Within r2SCAN, CsRbMg2Bi2 in P4mm is found to have a volume of 37.6 Å^3/atom.
KLi2Sb in R3m was studied in PBEsol, where its electron effective mass equals 0.18 m0.